First-principles data

N at the asymmetric 52.2° grain boundary (3 -4 0)/(2 -11 10) (Σ75) in CsCl-type NiAl (lowest arrangement found, 3.25 solute atoms per nm²) was studied in RPBE (remark: not checked against measurements; may depend on the cell's size), where its mean E_seg per solute atom (vs. most stable site in bulk NiAl, negative = bound) equals -1.65 eV.